Within DFT-r2SCAN, orthorhombic HgMgTe₂ (No. 31) is found to have an a of 4.623 Å, a unit-cell parameter b of 9.185 Å and a lattice constant c of 6.520 Å.

triclinic AlW₃O₈ (No. 2) was studied in mBEEF, where its DOS near EF (about ±0.4 eV) equals 0.329 states/eV per atom.

The (001) surface of In2HfCl2Br4 (C2/m) (17.9 Å film) was studied in vdW-DF-cx, where its CBM depth below vacuum equals 3.7 eV.

Within DFT-HSE06, trigonal Hg₂Cd₂SSe₃ (112̄0) (No. 156) (6.4-Å-thick slab) is found to have a CBM depth below vacuum of 4.0 eV.

A neutral Nb vacancy in TaNbPd (P4/nmm) (24-atom cell, from the pure elements) was studied in DFT-r2SCAN, where its defect formation energy equals 3.3 eV.

Within DFT-PBEsol, Br_B (3-fold site) in orthorhombic Ta₃B₄ (No. 71) (1 in every 20 substituted) is found to have a substitution energy E_sub of 10.4 eV.

monoclinic Au₂Ba₈P (001) (No. 12) (14.8-Å-thick slab) was studied in DFT-r2SCAN, where its mean nearest-neighbor separation equals 3.152 Å, its film thickness measured between the outermost atomic centers equals 11.82 Å and its closest atom–atom distance equals 3.113 Å.

La_Gd in M-gadolinium tantalate (1 in every 4 substituted) was studied in DFT-r2SCAN, where its total magnetic moment per cell equals 21 Bohr magnetons and its max. atomic spin moment ms equals 6.934 Bohr magnetons.